Computed values

Task: estimate the r²SCAN with spin–orbit coupling result for KAl(BH4)4 [Fddd, No. 70].
Answer: valence spin splitting 0.00 meV, valence spin splitting coefficient α 0.00 eV Å, conduction spin splitting 0.00 meV and conduction spin splitting coefficient α 0.00 eV Å

Q: What does r²SCAN with spin–orbit coupling give for Hf2ON2 [P1, No. 1]?
A: The valence spin splitting is 20 meV, the conduction spin splitting is 0.00 meV and the conduction spin splitting coefficient α is 0.08 eV Å.

Task: estimate the r²SCAN with spin–orbit coupling result for Rb2LiRhBr6 [P-3m1, No. 164].
Answer: valence spin splitting 0.00 meV, valence spin splitting coefficient α 0.00 eV Å, conduction spin splitting 0.00 meV and conduction spin splitting coefficient α 0.00 eV Å

Task: estimate the r²SCAN with spin–orbit coupling result for CsLiSiP2 [C2/m].
Answer: valence spin splitting 0.00 meV, valence spin splitting coefficient α 0.00 eV Å, conduction spin splitting 0.00 meV and conduction spin splitting coefficient α 0.00 eV Å

Q: What does r²SCAN with spin–orbit coupling give for Sr3GeSe4 [Pmm2, No. 25]?
A: The valence spin splitting is 110 meV and the conduction spin splitting is 71 meV.

Q: What does r²SCAN with spin–orbit coupling give for SrCuScS3 [P21/m, No. 11]?
A: The valence spin splitting is 0.00 meV, the valence spin splitting coefficient α is 0.00 eV Å, the conduction spin splitting is 0.00 meV and the conduction spin splitting coefficient α is 0.00 eV Å.

Task: estimate the r²SCAN with spin–orbit coupling result for Rb2LiGaSb2 [Ibam, No. 72].
Answer: valence spin splitting 0.00 meV, valence spin splitting coefficient α 0.00 eV Å, conduction spin splitting 0.00 meV and conduction spin splitting coefficient α 0.00 eV Å

Task: estimate the r²SCAN with spin–orbit coupling result for Rb3NbPo4 [I-43m, No. 217].
Answer: valence spin splitting 12 meV and conduction spin splitting 5 meV

Q: What does r²SCAN with spin–orbit coupling give for AgZnPO4 [P21, No. 4]?
A: The valence spin splitting is 22 meV and the conduction spin splitting is 0.00 meV.

Q: What does r²SCAN with spin–orbit coupling give for Rb6AlAs3 [P21/m, No. 11]?
A: The valence spin splitting is 0.00 meV, the valence spin splitting coefficient α is 0.00 eV Å, the conduction spin splitting is 0.00 meV and the conduction spin splitting coefficient α is 0.00 eV Å.

Q: What does r²SCAN with spin–orbit coupling give for K2LaBiS4 [P2/m, No. 10]?
A: The valence spin splitting is 0.00 meV, the valence spin splitting coefficient α is 0.00 eV Å, the conduction spin splitting is 0.00 meV and the conduction spin splitting coefficient α is 0.00 eV Å.

Task: estimate the r²SCAN with spin–orbit coupling result for RbInSb [C2/m, No. 12].
Answer: valence spin splitting 0.00 meV, valence spin splitting coefficient α 0.00 eV Å, conduction spin splitting 0.00 meV and conduction spin splitting coefficient α 0.00 eV Å

Q: What does r²SCAN with spin–orbit coupling give for MgCuAs [Pnma, No. 62]?
A: The valence spin splitting is 0.00 meV, the valence spin splitting coefficient α is 0.00 eV Å, the conduction spin splitting is 0.00 meV and the conduction spin splitting coefficient α is 0.00 eV Å.

Task: estimate the r²SCAN with spin–orbit coupling result for C19H16O [Cc, No. 9].
Answer: valence spin splitting 0.00 meV and conduction spin splitting 0.00 meV

Q: What does r²SCAN with spin–orbit coupling give for Tl2PbCr2O8 [R-3m, No. 166]?
A: The valence spin splitting is 0.00 meV, the valence spin splitting coefficient α is 0.00 eV Å, the conduction spin splitting is 0.00 meV and the conduction spin splitting coefficient α is 0.00 eV Å.

Q: What does r²SCAN with spin–orbit coupling give for CsAsP2O8 [P-3, No. 147]?
A: The valence spin splitting is 0.00 meV, the valence spin splitting coefficient α is 0.00 eV Å, the conduction spin splitting is 0.00 meV and the conduction spin splitting coefficient α is 0.00 eV Å.